crystal, symmetry, theory, states at the Fermi level [per eV per atom]
MnPd12Au3, P4/mmm, r²SCAN, 0.92
Ba2PdPt3Sb4, P-4m2, r²SCAN, 0.51
AgGa2, P-3m1, r²SCAN, 0.26
NiIr, Pmma, r²SCAN, 1.20
Ti2PTe2, R-3m, r2SCAN+rVV10, 0.40
Ba5Rh3N3, P-62m, r²SCAN, 0.47
B2 TmZn, -, r²SCAN, 0.74
CaLa2Sn9, P4/mmm, r²SCAN, 0.56